DFT (r2SCAN) run on Al on Ga's site near the interface of amorphous SiO2 on amorphous InGaZnO4, 2.6 Å into the amorphous InGaZnO4 from interface 1 (remark: one site in one model; shallow levels aren't counted) finished: stable charge state q for any EF in the a-InGaZnO4 gap = 0.00 e
HISS run on W on Ga's site with added F near the interface of amorphous Al2O3 on amorphous InGaZnO4, 2.4 Å into the amorphous InGaZnO4 from interface 1 (remark: one site in one model; shallow levels aren't counted; includes a wider rearrangement of the stack) finished: stable charge state q for any EF in the a-InGaZnO4 gap = 2 e